First-principles data

Formula	Space group	Functional	Vibrational Helmholtz energy A_vib at 50 K [meV/atom]	Vibrational Helmholtz energy A_vib at 100 K [meV/atom]	Vibrational Helmholtz energy A_vib at 200 K [meV/atom]	Vibrational Helmholtz energy A_vib at 298 K [meV/atom]	Vibrational Helmholtz energy A_vib at 600 K [meV/atom]	Vibrational Helmholtz energy A_vib at 1000 K [meV/atom]
monoclinic Cu(OH)F (copper hydroxyfluoride)	P21/c	r2SCAN+rVV10	122	121	113	98	23	-126
tetragonal CaSeO4 (calcium selenate)	I41/a	r2SCAN	74	72	64	48	-35	-200
rhombohedral Tl6TeO12	R-3	r2SCAN	54	51	38	16	-90	-287
orthorhombic BeSeO3·H2O	P212121	r2SCAN	142	140	134	122	59	-72
CaAgTaS4	Cmcm	r2SCAN+rVV10	34	29	7	-25	-164	-407
orthorhombic BaAlSi4O3N5	Cmc21	r2SCAN	100	98	92	80	15	-122
orthorhombic CrSbS3 (chromium antimony trisulfide)	Pnma	r2SCAN+rVV10	40	38	23	-2	-119	-332
monoclinic Y4Al2O9 (YAM)	P21/c	r2SCAN	70	69	60	45	-38	-203